Calculated properties

| compound | case | method | remark | s-orbital spin population in the atom's PAW sphere [electrons] | p component of the local spin magnetization in the PAW sphere [electrons] | d contribution to the atomic spin moment inside the PAW sphere [electrons] |
|---|---|---|---|---|---|---|
| amorphous InGaZnO4 of low density (5.53 g/cm³) | In atom (neighbours O at 2.05, 2.10, 2.15 and 2.20 Å; H at 2.01 Å; nearest metal Zn at 2.97 Å; 2.01 Å from the defect) at an O vacancy holding one H (charge 0; as H on metal; the missing O was bonded to 1 In and 2 Zn; nearest metals Zn at 1.5 Å, Zn at 2.2 Å, In at 2.3 Å, Ga at 3.0 Å and Zn at 3.4 Å) | LAK on r2SCAN geometries | a learned potential made the glass; it may ionize in a larger cell; this form is never the stable one in HSE06 | 0.020 | 0.024 | 0.007 |